{"compound": "CaO2Zn", "space_group": "Pna21", "system": "O self-interstitial (O_i)", "method": "HSE", "remark": "further charges may be stable", "charge-state transition level (0/2-) referenced to the VBM [eV]": 2.33, "charge-state transition level (0/2-) under the CBM [eV]": 1.51}
{"compound": "BiScO3", "space_group": "R3c", "system": "Bi on Sc's site", "method": "HSE", "charge-state transition level (2+/0) referenced to the VBM [eV]": 1.63, "charge-state transition level (2+/0) under the CBM [eV]": 2.65}
{"compound": "CrO4Sc (100)", "space_group": "I41/amd", "system": "outermost layer O, subsurface ScCrO2", "method": "r²SCAN", "tensile surface stress τ averaged over in-plane directions [N/m]": 2.1}
{"compound": "magnesium difluoride", "space_group": "Pbcn", "system": "Cl dopant on a F site (ClF)", "method": "r2SCAN with HSE06 band edges", "charge-state transition level (2+/+) referenced to the VBM [eV]": 0.59, "charge-state transition level (2+/+) under the CBM [eV]": 9.07, "charge-state transition level (+/0) referenced to the VBM [eV]": 2.06, "charge-state transition level (+/0) under the CBM [eV]": 7.60}
{"compound": "Mg5Rh6Y (001)", "space_group": "Cmmm", "system": "outermost layer a half-occupied layer of YMg2, subsurface 3 Rh", "method": "r²SCAN", "surface energy [J/m2]": 1.97}
{"compound": "CoBe5", "space_group": "F-43m", "system": "(100) surface, ending in half a plane of Be over 2 Be", "method": "r²SCAN", "outward shift δz of outer Be atoms with respect to mid-slab [Å]": -0.45}
{"compound": "Ba3O7Zr2 (001)", "space_group": "I4/mmm", "system": "outermost layer O, subsurface Ba, from the bulk band edges", "method": "HSE", "ionisation energy [eV]": 4.69}
{"compound": "monoclinic arsenic(III) telluride", "system": "Hf dopant on an As site (HfAs), most favourable growth environment for this defect, position 4i, (x, y, z) = (0.29, 0, 0.86)", "method": "r2SCAN+rVV10 with HSE06 band edges", "E_form (EF at midgap) [eV]": 0.52}
{"compound": "In6O12W", "space_group": "R-3", "system": "H at an interstitial site (H_i)", "method": "HSE", "remark": "further charges may be stable", "charge-state transition level (+/0) referenced to the VBM [eV]": 3.70, "charge-state transition level (+/0) under the CBM [eV]": 0.06}
{"compound": "ordered SiSe0.5S1.5 (20-1)", "space_group": "Cm", "system": "outermost layer S, subsurface S and 2 Si, from the bulk band edges", "method": "HSE", "conduction band minimum below the vacuum level [eV]": 3.29}
{"compound": "BaY2Te4", "space_group": "Pnma", "system": "Zr on Y's site, site 4c at 0.08 0.25 0.9", "method": "r2SCAN+rVV10 with HSE06 band edges", "remark": "further charges may be stable", "emission FWHM at 300 K for hole capture in charge state 0 [eV]": 0.23}
{"compound": "Ca2GaScTe5 (010)", "space_group": "Cmc21", "system": "outermost layer ScTe, subsurface Te", "method": "r2SCAN+rVV10", "outward shift δz of outer Sc atoms with respect to mid-slab [Å]": -0.20, "outward shift δz of outer Te atoms with respect to mid-slab [Å]": 0.13}
{"compound": "rock-salt EuS", "space_group": "Fm-3m", "system": "(110) surface, ending in EuS over EuS", "lab value": "EuS (cubic, Fm-3m): work function = 3.3 eV", "method": "r2SCAN+rVV10", "vacuum work function [eV]": 2.42}
{"compound": "Cr2(SO4)3", "space_group": "R-3", "system": "(10-14) surface, ending in O over CrO2", "method": "r2SCAN+U", "local moment on the chromium atoms nearest the surface [Bohr magnetons]": 2.31}
{"compound": "Nb0.75Ta0.25S2", "space_group": "P63/mmc", "system": "random alloy", "method": "r2SCAN+rVV10", "cell volume per atom [Å^3/atom]": 19.5}
{"compound": "Ag0.233Cu0.767AlO2", "space_group": "R-3m", "system": "substitutionally disordered alloy", "method": "r²SCAN", "formation enthalpy [eV/atom]": -2.25}
{"compound": "FeHfP (100)", "space_group": "Pnma", "system": "outermost layer a half-occupied layer of Hf, subsurface Fe", "method": "r²SCAN", "vacuum work function [eV]": 3.94}
{"compound": "strontium lanthanum gallate", "space_group": "I4mm", "system": "antisite Sr on the La sublattice (SrLa)", "method": "r2SCAN with HSE06 band edges", "charge-state transition level (0/-) referenced to the VBM [eV]": 0.84, "charge-state transition level (0/-) under the CBM [eV]": 3.94}
{"compound": "AuFNi (041)", "space_group": "Cmc21", "system": "outermost layer a half-occupied layer of Ni, subsurface F", "method": "r²SCAN", "vacuum work function [eV]": 4.83}
{"compound": "trirutile lithium hexafluorogermanate", "system": "O dopant on a F site (OF), Wyckoff 4f, x = 0.28, y = 0.28, z = 0", "method": "r2SCAN with HSE06 band edges", "charge-state transition level (+/0) referenced to the VBM [eV]": 1.68, "charge-state transition level (+/0) under the CBM [eV]": 7.13, "charge-state transition level (0/-) referenced to the VBM [eV]": 4.66, "charge-state transition level (0/-) under the CBM [eV]": 4.15}
{"compound": "Co(C4H6N8)(N3)2 (010)", "space_group": "P-1", "system": "outermost layer 3 N (out of CH2N4), subsurface Co, 2 N, CH2N4 and N, from the bulk band edges", "method": "HSE", "ionisation energy [eV]": 6.69}
{"compound": "PbFCl-type FNdSe (111)", "system": "outermost layer Nd, subsurface Se", "method": "r²SCAN", "surface energy [J/m2]": 0.69}
{"compound": "BaSb2Zn2", "space_group": "Pnma", "system": "neutral missing Sb atom (VSb), Sb-rich growth conditions, 4c site at fractional coordinates (0.48, 0.25, 0.84)", "method": "r2SCAN+rVV10", "remark": "ends as Zn on Sb's site beside a vacancy of Zn", "formation energy [eV]": 2.03}
{"compound": "IGZO", "space_group": "R3m", "system": "Bi dopant on a Ga site (BiGa)", "method": "r2SCAN with HSE06 band edges", "remark": "further charges may be stable", "charge-state transition level (+/0) referenced to the VBM [eV]": 1.52, "charge-state transition level (+/0) under the CBM [eV]": 1.49}
{"compound": "rutile tin(IV) oxide", "space_group": "P42/mnm", "system": "P hopping between interstitial positions, q=+5", "method": "r²SCAN", "remark": "r2SCAN's barrier changed by +0.60 eV from the smaller supercell to the larger, so it may not be converged in the cell's size", "migration energy (Em) parallel to [0 0 1] [eV]": 1.42, "upper bound to the energy barrier for migration in three dimensions [eV]": 3.30}
{"compound": "gallium mononitride", "system": "B–Cd defect pair (BGa–CdGa)", "method": "HSE", "total spin moment for q = +1 [Bohr magnetons]": 2, "total spin moment for q = 0 [Bohr magnetons]": 1, "total spin moment for q = -1 [Bohr magnetons]": 0}
{"compound": "ordered GeTe0.8Se0.2 (107)", "space_group": "I4/mmm", "system": "outermost layer a half-occupied layer of Ge, subsurface Te and Ge", "method": "r2SCAN+rVV10", "outward shift δz of outer Ge atoms with respect to mid-slab [Å]": -0.40}
{"compound": "Ga7Te10 (01-12)", "space_group": "R32", "system": "outermost layer 2 Te, subsurface 2 Ga and, on the other side, outermost layer 2 Ga, subsurface Te", "method": "r2SCAN+rVV10", "mean surface energy γ [J/m2]": 0.56, "azimuthally averaged mean surface stress (tensile > 0) [N/m]": -0.1}
{"compound": "InRhSm (10-10)", "space_group": "P-62m", "system": "outermost layer Sm, subsurface Rh", "method": "r²SCAN", "tensile surface stress τ averaged over in-plane directions [N/m]": 0.8}
{"compound": "I6LiSc2", "space_group": "P-1", "method": "r2SCAN+rVV10", "E_exfol [meV Å⁻²]": 12.3, "exfoliation energy [meV per atom]": 61, "interlayer binding energy for an energetically more favourable stacking [meV Å⁻²]": 12.7}
{"compound": "carbon", "space_group": "Fd-3m", "system": "Ge–O defect pair (GeC–OC)", "method": "r²SCAN", "charge-state transition level (2+/+) referenced to the VBM [eV]": -0.21, "charge-state transition level (+/0) referenced to the VBM [eV]": 1.69, "charge-state transition level (0/-) referenced to the VBM [eV]": 2.96, "charge-state transition level (-/2-) referenced to the VBM [eV]": 4.00}
{"compound": "N3YZn3", "space_group": "P63/mmc", "system": "Cr dopant on a Zn site (CrZn), Wyckoff position 4f (1/3, 2/3, 0.63)", "method": "r2SCAN with HSE06 band edges", "charge-state transition level (4+/3+) referenced to the VBM [eV]": 0.15, "charge-state transition level (4+/3+) under the CBM [eV]": 1.69, "charge-state transition level (3+/2+) referenced to the VBM [eV]": 0.19, "charge-state transition level (3+/2+) under the CBM [eV]": 1.65, "charge-state transition level (2+/+) referenced to the VBM [eV]": 0.95, "charge-state transition level (2+/+) under the CBM [eV]": 0.90}